First-principles data

TiTa3Mo4 [P4/mmm], Zr substituting for Ta (site 2 of 3), 1 in 12 by r²SCAN -> density of states N(E) averaged over approximately E_F ± 0.4 eV 1.034 states/eV per atom
C₄Ti₅V₃ [Cm] by MS-B86bl -> density of states N(E) averaged over approximately E_F ± 0.4 eV 0.700 states/eV per atom